1. triclinic Nb3 P8 Ta1 (No. 1): GGA-PBEsol enthalpy of mixing ΔH_mix from the C2/m end members NbP2 and TaP2 -0.449 meV atom⁻¹